Calculated properties

At the DFT (r2SCAN) level, a self-supporting film (orientation (111), thickness 0.65 nm) of HfN (space group Fm-3m) (5 atomic planes, both outermost planes Hf, [10-1] transport at 300 K) (remark: not checked against measurements; magnetic here, unlike the bulk, perhaps spuriously) shows a width-normalized ballistic conductance at ΔEF = -0.2 eV of 7.22 G₀/nm, a width-normalized ballistic conductance at ΔEF = -0.1 eV of 5.98 G₀/nm, a width-normalized ballistic conductance at ΔEF = +0.1 eV of 3.48 G₀/nm and a width-normalized ballistic conductance at ΔEF = +0.2 eV of 3.18 G₀/nm.
At the DD-r²SCAN level, F on O's site next to Hf on Si's site in alpha-quartz SiO2 (space group P3221) (net spin 1 μB at charge 0 and 0 μB at charge -1, in a metastable form at charge 0) (remark: one charge is never the lowest (negative U); it has rearranged away from the named sites; one vibration describes it poorly; such values missed their lab check) shows an electron–phonon coupling strength (Huang–Rhys factor) in charge state 0, from the geometry of charge state -1 of 45, an effective mode energy in charge state 0, one-dimensional 0/-1 configuration coordinate of 42 meV, an electron–phonon coupling strength (Huang–Rhys factor) in charge state -1, from the geometry of charge state 0 of 160, an effective mode energy in charge state -1, one-dimensional 0/-1 configuration coordinate of 20 meV, a photoluminescence linewidth at 0 K for recombination of a conduction-band electron with the defect in charge state 0 of 0.51 eV and a luminescence band width at 0 K for capture of a hole by the defect with charge -1 of 0.54 eV.
At the r²SCAN on HSE06 geometries level, Sc replacing Al (ScAl) in alpha-Al2O3 (charge -1, spin 1/2, about C1 symmetry, nucleus: O with 3 Al at 1.81 to 1.95 Å and 1 Sc at 2.19 Å, 2.19 Å from the atom with the most spin, the highest in isotropic coupling's size of 3 such) (remark: in a test radical the isotropic part was over 25% off the all-electron value) shows an isotropic hyperfine parameter a for ¹⁷O of -14.8 MHz and an A_dip(¹⁷O) (A∥ = A_iso + 2A_dip) of -1.35 MHz.
At the level of a mean-field microkinetic model on r²SCAN+rVV10//rev-vdW-DF2 (worse than guessing on published processes), thermal ALD of W on W(110) using WF6 and Zn(C2H5)2 (doses: 10 Pa for 2 s then 100 Pa for 10 s, with 5 s purges) (remark: this model missed its lab check; no growth of W, with solid C favoured; that may be false, as this functional puts deposition too far uphill; not yet steady) shows a net W atom uptake per ALD cycle at 100 °C of 0.011 atoms/nm².
At the DD-PBE0 on HSE06 geometries level, Nb replacing Mg (NbMg) in MgO (charge +1, spin 1, about D4h symmetry, nucleus: Nb with 6 O at 2.11 to 2.18 Å, part of the defect and with the most spin) shows a spin-up minus spin-down electron count in the atom's Voronoi cell of 1.517 electrons.
According to r²SCAN ΔSCF on r²SCAN+rVV10 geometries, a W atom (in F4W; bonded to 4 F, and to 2 O of the surface) of the adsorbed product of the step WF5* → WF4* + F* (earlier: WF6 dissociates at its bond to F) on pristine (-111) facet of m-HfO2 (surface coverage 0.76 nm⁻²) (remark: not checked against measurements; the product may have lower forms; less sure, as electrons probably drifted into a level that the hole pulls down; less sure for a transition metal in a compound) has a XPS chemical shift of W 4f7/2 vs. W bonded to 6 F in WF6(g) of -4.19 eV and a screening contribution to the W 4f7/2 binding energy shift with respect to W bound to 6 F atoms in gaseous WF6 of -1.69 eV.
At the rev-vdW-DF2 level, dissociation of adsorbed O2 into 2 adsorbed O on Ru(0001) precovered with 1.3 hexafluoroacetylacetonate per nm² (1.59 nm² cell, hfac: hexafluoroacetylacetonate) (remark: this method missed its lab check on clean surfaces' barriers; no saddle was found on the path) shows a proposed-path peak energy vs. separately adsorbed products of 4.04 eV.
According to a mean-field microkinetic model on rev-vdW-DF2 (worse than guessing on published processes), thermal ALD of TiSi on Si-terminated TiSi(210) (axes b < c < a) from Ti(CH3)2Cp2, then Si2Cl6, then H2 (doses: 10 Pa for 2 s then 100 Pa for 10 s then 100 Pa for 10 s, with 5 s purges) (remark: this model missed its lab check; growth from the precursor alone may be false; the model has no sink for the precursor's carbon, so any that stays limits growth; some by-products' volatility is assumed; no growth of TiSi, with solid TiC favoured; that may be false, as this functional puts deposition too far uphill) has a net Si atom uptake per ALD cycle at 100 °C of 0.00 atoms/nm², a net Ti atom uptake per ALD cycle at 100 °C of 0.00 atoms/nm², a net Si atom uptake per ALD cycle at 300 °C of 0.056 atoms/nm² and a net Ti atom uptake per ALD cycle at 300 °C of 0.029 atoms/nm².
At the RPBE//rev-vdW-DF2 level, the reaction AlH(EtCp)* → AlH* + (EtCp)* on Al-terminated Ni2Al3(10-11) (remark: this method puts whole depositions too far uphill) shows a ΔE of reaction with adsorbates at infinite separation of -0.34 eV.
At the hybrid DFT (HSE06) level, Sn replacing P (SnP) in GaP (charge 0, spin 1/2, about C1 symmetry, nucleus: P with 4 Ga at 2.34 to 2.37 Å, 3.91 Å from the atom with the most spin) (remark: the isotropic part lacks core polarization) shows a ³¹P HFC Axx (principal value of smallest magnitude) of 19.5 MHz, an intermediate-magnitude principal value of the ³¹P hyperfine tensor of 21.9 MHz and a strongest principal phosphorus-31 hyperfine coupling of 88.2 MHz.
According to DFT (r2SCAN), a pair made of Ti replacing Si and a N-site vacancy (TiSi–VN) in β-Si3N4 (space group P63/m) (at the N site with 3 Si neighbors (average distance 1.73 Å), spin moment 0 μB in the +3 charge state and 1 μB in the +2 charge state, with the +2 charge state in a metastable structure) (remark: it has rearranged away from the named sites; one charge is never the lowest (negative U); such barriers missed their lab check, and real ones can be far lower) has a classical barrier for hole capture at charge state +2 (configuration-coordinate diagram) of 0.02 eV and a Marcus barrier for hole capture in charge state +2 of 0.02 eV.
According to DD-PBE0 on HSE06 geometries, Pd replacing Si (PdSi) in 4H-SiC (4H polytype, charge +1, spin 1/2, on the hexagonal site of Si, about C3v symmetry, nucleus: C with 3 Si at 1.86 Å and 1 Pd at 2.09 Å, with the most spin) has a ¹³C isotropic hyperfine parameter a_iso of 49.1 MHz, a dipolar part of the ¹³C hyperfine interaction, (A∥ − A_iso)/2 of 31.7 MHz and a spin-up minus spin-down electron count in the atom's Voronoi cell of 0.334 electrons.
At the transition-state theory on r²SCAN+rVV10 level, the reaction Ge-Se + HBr → Ge-Br + H-Se of one molecule with one Ge-Se bond in a-GeSe2 (at one 2.51 Å bond picked as typical, with the attacked Ge bonded to 3 Se and 1 Ge, and the leaving Se to 3 Ge at angles of 105° and 111° to the bond) (remark: not checked against measurements; a learned potential made the glass; the highest of 2 saddles; a higher saddle may lie on the way; no tunnelling or back reaction) shows a log10 of the pre-exponential factor in s⁻¹ at 25 °C, including the zero-point contribution of 13.5, a log10 rate coefficient (s⁻¹, molecule already at the bond, 400 °C) of 3.0, a common logarithm of the rate per bond in s⁻¹ at sorption equilibrium with 1 bar of gas at 400 °C of -0.6, a log10 of the pre-exponential factor in s⁻¹ at 400 °C, including the zero-point contribution of 13.1, a log10 rate coefficient (s⁻¹, molecule already at the bond, 900 °C) of 7.2 and a common logarithm of the rate per bond in s⁻¹ at sorption equilibrium with 1 bar of gas at 900 °C of 2.3.
At the r²SCAN+rVV10 level, single Sr atom on freestanding 1H-MoTe2 monolayer with one Te vacancy in the top Te layer (adsorbed from above, 62-atom sheet supercell) shows a highest occupied molecular orbital (HOMO) energy with respect to the vacuum on the atom's side of the sheet of -4.38 eV and a lowest unoccupied level relative to vacuum on the atom side of -3.47 eV.
At the HSE06 (partly with r²SCAN force constants) + T-matrix level, Y replacing Al (YAl) in AlN (charge state q = 0) (remark: not checked against measurements) shows a lowest resonance frequency of phonon scattering from scattering phase shifts, sharp and broad resonances alike of 3.7 THz.
According to r²SCAN+rVV10 with PBEsol's Born charges and ε∞, rutile TiO2 with 1 Er for Ti and 1 Ta for Ti in 16 formula units (lowest arrangement found, stress-free, space group Cm, the ideal rutile cell's axes a ≤ b, single domain at 0 K and fixed strain) (remark: this method missed its lab check; the rutile cell can't hold a distortion that may lower it; a very soft mode makes the permittivity uncertain along one axis; functionals disagree on how polar it is; the cell is polar, so this may be a frozen ferroelectric's response; undoped rutile TiO2 comes out much too soft) has a Tr(ε_static)/3 of 418, a static κ along the a axis of 448, a static κ along the b axis of 448 and an εc(0) of 357.